First-principles data

Ba2V4Te3O18 (C2/c); HSEsol; calculated smallest valence-to-conduction band separation at the same k-point: 4.27 eV
half-Heusler niobium iron antimonide; B3LYP; calculated smallest valence-to-conduction band separation at the same k-point: 2.48 eV